Computed values

Formula, System, Method, Remark, Result
pristine NiAl(110), "reaction MoO2Cl2 → MoOCl2* + O* at a full inhibitor layer of butanethiol (bound by BuSH → C4H9S* + ½ H2; 6.5 per nm²), supercell area 0.92 nm², p_gas = 10 Pa", transition-state theory on r²SCAN+rVV10, "not checked against measurements; from a constrained structure, not a true saddle; includes a rearrangement of the surface; the inhibitors move aside, over an unknown barrier; the product can fall back, so it assumes a further step that takes 1 s; the top may be a constrained point on the way into the layer; with estimated vibrations", "base-10 logarithm of the per-site net rate in s⁻¹ at 250 °C, assuming no competing reactions -10.4; base-10 logarithm of the per-site net rate in s⁻¹ at 400 °C, assuming no competing reactions -10.7; base-10 logarithm of the per-site net rate in s⁻¹ at 550 °C, assuming no competing reactions -11.2"
pristine TiN(100), "reaction [C4H9S]* + Si2Cl6 → Cl* + [C4H9S]Si(SiCl3)Cl2 at a full inhibitor layer of butanethiol (bound by BuSH → C4H9S* + ½ H2; 5.6 per nm²), 1.78 nm² periodic slab model", rev-vdW-DF2//r²SCAN+rVV10, not checked against measurements; the reference layer relaxed to a lower form; the top may be a constrained point on the way into the layer, "transition-state level, with the zero of energy at the separated reactants 3.26 eV"
pristine Ru(0001), "reaction Hf(NMe2)4 → C8H23HfN4* + H* (by C-H scission; Hf(NMe2)4 = tetrakis(dimethylamido)hafnium) at a full inhibitor layer of 1,3-diisopropylimidazol-2-ylidene (bound by IiPr → C9H15N2* + ½ H2; 1.9 per nm²), less one molecule per cell,, supercell area 1.57 nm², p_gas = 10 Pa", transition-state theory on optB88-vdW//r²SCAN+rVV10, "not checked against measurements; assumes that the H is carried off; from a constrained structure, not a true saddle; the top may be a constrained point on the way into the layer; with estimated vibrations", "base-10 logarithm of the per-site net rate in s⁻¹ at 150 °C, assuming no competing reactions 4.0; base-10 logarithm of the per-site net rate in s⁻¹ at 250 °C, assuming no competing reactions 2.5; base-10 logarithm of the per-site net rate in s⁻¹ at 350 °C, assuming no competing reactions 1.0"
"Si(100)-2×1:Cl, with a single Cl on every dimer atom", "reaction MoOCl4 → MoOCl4 (which only trades Cl with the surface, and is left with no bond to it), 1.18 nm² periodic slab model", r²SCAN+rVV10, this method missed its lab check on barriers; the saddle covers only part of the step, "activation energy from the adsorbed state 1.02 eV; transition-state level, with the zero of energy at the separated reactants 0.56 eV"
(110)-oriented Mo with a (2×1) superstructure of O in threefold hollows (one O per two surface Mo atoms), "bis(ethylcyclopentadienyl)ruthenium adsorbed, 1.12 nm² periodic slab model", transition-state theory on r²SCAN+rVV10, not checked against measurements, "activation energy for molecular desorption from the Arrhenius equation at 250 °C 1.05 eV; log10 A (s⁻¹), molecular desorption, 250 °C 17.4; base-10 logarithm of the rate constant for desorption of the intact molecule in s⁻¹ at 150 °C 4.9; base-10 logarithm of the rate constant for desorption of the intact molecule in s⁻¹ at 250 °C 7.3; base-10 logarithm of the rate constant for desorption of the intact molecule in s⁻¹ at 350 °C 8.9; base-10 logarithm of the rate constant for desorption of the intact molecule in s⁻¹ at 450 °C 10.0"
pristine Cu(111), "reaction C4H11O3Si* + H2 → Si(nBu)(OH)3 + H* at a full inhibitor layer of butyltrihydroxysilane (bound by Si(nBu)(OH)3 → SiC4H11O3* + ½ H2; 5.4 per nm²), 1.48 nm² periodic slab model", rev-vdW-DF2//r²SCAN+rVV10, r2SCAN+rVV10 missed its lab check on layers' densities and losses; the reference surface relaxed to a lower form; the saddle may be that of another motion; the top comes before the co-reactant splits, "transition-state level, with the zero of energy at the separated reactants 1.24 eV; maximum barrier from a local minimum on the reaction path 1.09 eV"
amorphous Si3N4 with 4.3 F and 4.3 NH per nm², "reaction N-H* + RuCp2 → N-Ru(C5H5)* + CpH (RuCp2 = bis(cyclopentadienyl)ruthenium), 1.16 nm² cell", rev-vdW-DF2//r²SCAN+rVV10, r2SCAN+rVV10 missed its lab check on barriers; a higher saddle may lie on the way; its edge-sharing tetrahedra may be unusually reactive; one patch of a glass that a learned potential made; the slab has a lower form, "activation energy from the adsorbed state 2.42 eV; transition-state level, with the zero of energy at the separated reactants 1.83 eV"
amorphous HfO2 with 6.7 F per nm², "reaction F* + Hf(NMe2)4 → NMe2* + HfF(NMe2)3 (Hf(NMe2)4 = tetrakis(dimethylamido)hafnium), 1.19 nm² cell, gas at 10 Pa", transition-state theory on rev-vdW-DF2//r²SCAN+rVV10, not checked against measurements; one patch of a glass that a learned potential made; the slab has a lower form, Arrhenius activation energy for product desorption into the gas phase at 250 °C 1.57 eV; base-10 logarithm of the product desorption rate constant in s⁻¹ at 250 °C 6.2
bare Ru(0001) surface relative to amorphous InGaZnO4 with 6.9 OH nm⁻², "initial uptake of (1-ethyl-1,4-cyclohexadiene)(ethylbenzene)ruthenium with no inhibitor, precursor partial pressure 10 Pa", transition-state theory on rev-vdW-DF2//r²SCAN+rVV10 (no better than guessing on published processes), "this method missed its lab check on sticking probabilities; first steps on ideal surfaces, not a film's selectivity; one patch of a glass that a learned potential made; the limits are for a further step that takes 1 s or no time; the slab has a lower form; this approach missed its lab check on selectivity; uptake on InGaZnO4 may be too low; uptake on Ru(0001) may be too high", "lower bound on the orders of magnitude by which uptake is faster on Ru(0001) than on InGaZnO4 at 150 °C 8.8; lower bound on the orders of magnitude by which uptake is faster on Ru(0001) than on InGaZnO4 at 250 °C 8.4; lower bound on the orders of magnitude by which uptake is faster on Ru(0001) than on InGaZnO4 at 350 °C 8.1; log10(uptake rate on Ru(0001) / uptake rate on InGaZnO4) at 150 °C, upper limit 12.8; log10(uptake rate on Ru(0001) / uptake rate on InGaZnO4) at 250 °C, upper limit 11.3; log10(uptake rate on Ru(0001) / uptake rate on InGaZnO4) at 350 °C, upper limit 10.3"
"amorphous MoO3 with 4.1 OH per nm² (a model of molybdenum's native oxide), carrying the product of Mo(MeCp)(CO)2(NO) → Mo(MeCp)(CO)(NO)* + CO", "reaction Mo(MeCp)(CO)(NO)* + H2 → MoH(CO)(NO)* + MeCpH, 1.46 nm² cell, gas at 10 Pa", transition-state theory on r²SCAN+rVV10, not checked against measurements; a higher saddle may lie on the way; a lower path may exist; a spin crossing wasn't calculated; its electronic state is in doubt; one patch of a glass that a learned potential made; the precursor's own reaction is doubtful, "base-10 logarithm of the per-site net rate in s⁻¹ at 150 °C, assuming no competing reactions -15.2; base-10 logarithm of the per-site net rate in s⁻¹ at 250 °C, assuming no competing reactions -11.7; base-10 logarithm of the per-site net rate in s⁻¹ at 350 °C, assuming no competing reactions -9.3; base-10 logarithm of the per-site net rate in s⁻¹ at 450 °C, assuming no competing reactions -7.5"
bare W(110) versus amorphous HfO2 with 6.7 OH per nm², "initial uptake of WF6 with no inhibitor, precursor at 10 Pa", transition-state theory on r²SCAN+rVV10 (no better than guessing on published processes), "this method missed its lab check on sticking probabilities; first steps on ideal surfaces, not a film's selectivity; one patch of a glass that a learned potential made; this approach missed its lab check on selectivity; uptake on HfO2 may be too high", log10 of the ratio of the uptake rate on W(110) to that on HfO2 at 250 °C 0.0; log10 of the ratio of the uptake rate on W(110) to that on HfO2 at 400 °C 0.0; log10 of the ratio of the uptake rate on W(110) to that on HfO2 at 550 °C 0.0
amorphous SiO2 film surface with an areal OH density of 4.1/nm², "reaction [C7H5O2]* + MoCl5 → Cl* + [C7H5O2]MoCl4 at a full inhibitor layer of benzoic acid (bound by PhCOOH + OH* → C7H5O2* + H2O; 3.4 per nm²), supercell area 1.45 nm², p_gas = 10 Pa", transition-state theory on r²SCAN+rVV10, not checked against measurements; one patch of a glass that a learned potential made; the slab has a lower form; with estimated vibrations, "base-10 logarithm of the per-site net rate in s⁻¹ at 250 °C, assuming no competing reactions -15.4; base-10 logarithm of the per-site net rate in s⁻¹ at 400 °C, assuming no competing reactions -12.1; base-10 logarithm of the per-site net rate in s⁻¹ at 550 °C, assuming no competing reactions -10.0"
"amorphous Si2N2O with 1.7 NH2, 3.4 OH and 3.4 NH per nm²", "reaction O-H* + Hf(OtBu)4 → O-Hf(OtBu)3* + tBuOH (Hf(OtBu)4 = tetrakis(tert-butoxo)hafnium), 1.18 nm² cell", HSE06-D3(BJ)//r²SCAN+rVV10, "r2SCAN+rVV10 missed its lab check on barriers; a lower, reacted state exists; crowded by its periodic images; its edge-sharing tetrahedra may be unusually reactive; one patch of a glass that a learned potential made; the slab has a lower form", activation energy from the adsorbed state 0.34 eV
amorphous Al2O3 (7.2 OH·nm⁻²) following chemisorption of Ru(chd)(CO)3 as Ru(chd)(CO)2* + CO, "reaction Ru(chd)(CO)2* + H2 → RuH(CO)2(chd·H)* (and then RuC8H10O2 leaves to the gas), supercell area 1.11 nm², p_gas = 10 Pa", transition-state theory on rev-vdW-DF2//r²SCAN+rVV10, not checked against measurements; one patch of a glass that a learned potential made; the saddle covers only part of the step; the saddle may be that of another motion; the slab has a lower form; with estimated vibrations, "log10 k_fwd (k_fwd in s⁻¹, adsorbed reactant) at 250 °C 5.0"
"native oxide of tungsten, modeled as amorphous WO3 with 4.1 OH per nm²", "HfCl4 adsorbed on a full inhibitor layer of 3-hexyne (bound by hexyne + H* → C6H11*; 2.7 per nm²), 1.46 nm² periodic slab model", transition-state theory on HSE06-D3(BJ)//r²SCAN+rVV10, not checked against measurements; one patch of a glass that a learned potential made; with estimated vibrations, activation energy for molecular desorption from the Arrhenius equation at 250 °C 0.58 eV; base-10 logarithm of the rate constant for desorption of the intact molecule in s⁻¹ at 150 °C 10.9; base-10 logarithm of the rate constant for desorption of the intact molecule in s⁻¹ at 250 °C 12.3
"amorphous Ta2O5 with 4.7 OH per nm², carrying the product of Ru(chd)(CO)3 → Ru(chd)(CO)2* + CO", "reaction Ru(chd)(CO)2* + H2 → Ru(chd)(CO)2(H2) (which leaves the surface), 1.27 nm² cell, gas at 10 Pa", transition-state theory on optB88-vdW//r²SCAN+rVV10, not checked against measurements; one patch of a glass that a learned potential made; the precursor's own reaction is doubtful; the saddle may be that of another motion; the slab has a lower form, "Arrhenius activation energy at 250 °C, relative to the adsorbed state 0.54 eV; log10 k_fwd (k_fwd in s⁻¹, adsorbed reactant) at 250 °C 7.1; log10 of the rate constant of the reverse reaction in s⁻¹ at 250 °C 9.1; log10 γ (γ = reaction probability per collision) at 250 °C -6.2"
"Co(0001), with a full layer of H in fcc hollows", "reaction Ru(tmm)(CO)3 → Ru(tmm)(CO)2* + CO* (Ru(tmm)(CO)3 = tricarbonyl(trimethylenemethane)ruthenium), 0.84 nm² cell", rev-vdW-DF2//r²SCAN+rVV10, r2SCAN+rVV10 missed its lab check on barriers; a lower path may exist, "activation energy from the adsorbed state 2.18 eV; transition-state level, with the zero of energy at the separated reactants 1.77 eV"
pristine W(110), "reaction C8H17S* → C8H16 + SH* at a full inhibitor layer of 1-octanethiol (bound by OctSH → C8H17S* + ½ H2; 6.1 per nm²), 1.48 nm² periodic slab model", r²SCAN+rVV10, the saddle may be that of another motion, lower limit of the transition-state imaginary frequency 880 cm⁻¹
"model native oxide of copper, Cu2O(100) with 5.6 bridging OH per nm², holding the surface product of O-H* + MoOF4 → O-MoOF3* + HF", "reaction MoOF3* + H2 → MoHOF2* + HF, 1.43 nm² periodic slab model", HSE06-D3(BJ)//r²SCAN+rVV10, not checked against measurements; its electronic state is in doubt; the precursor's own reaction is doubtful, "activation energy from the adsorbed state 1.05 eV; transition-state level, with the zero of energy at the separated reactants 0.93 eV; reaction energy before product desorption, relative to the separated reactants 0.68 eV; ΔE_rxn (separated reactants → separated products) 1.16 eV; desorption energy E_des of the gas-phase product 0.48 eV"
bare β-Mo2N(001), "tetrakis(dimethylamido)hafnium adsorbed, supercell area 1.44 nm², p_gas = 10 Pa", transition-state theory on optB88-vdW//r²SCAN+rVV10, not checked against measurements; its electronic state is in doubt; r2SCAN+rVV10's magnetism here may be an artefact; the slab has a lower form, "log10 of the equilibrium fractional coverage by the intact molecule at 250 °C, ignoring reactions 0.0"